Computed values

triclinic thallium antimony sulfide / r2SCAN / rigidity modulus 9 GPa / elastic modulus 23 GPa
Ti2N2ClF in P21/m / r²SCAN+rVV10 / rigidity modulus 37 GPa / elastic modulus 91 GPa
EuRe4B4 in P42212 / PBE / rigidity modulus 123 GPa / elastic modulus 317 GPa
LuIrSi in Pnma / PBE / rigidity modulus 84 GPa / elastic modulus 214 GPa
MgRhPdSb in F-43m, no spin / r2SCAN / rigidity modulus 32 GPa / elastic modulus 88 GPa
Ruddlesden–Popper Na2La2Ti3O10 / r2SCAN / rigidity modulus 67 GPa / elastic modulus 173 GPa
Sr3Ge2O7 in I4/mmm, no spin / r2SCAN / rigidity modulus 96 GPa / elastic modulus 237 GPa
Cs3Mg2ZnBi3 in Pmmn / r²SCAN+rVV10 / rigidity modulus 11 GPa / elastic modulus 27 GPa
BaCr2As2 in I4/mmm / r2SCAN / rigidity modulus 30 GPa / elastic modulus 77 GPa
TaBeB in Pnma / PBE / rigidity modulus 176.9 GPa / elastic modulus 423 GPa
L12 HfPt3 in Pm-3m / PBE / rigidity modulus 110.5 GPa / elastic modulus 286 GPa
Eu2Rh3IrAs4 in P-4m2 / r2SCAN / rigidity modulus 27 GPa / elastic modulus 74 GPa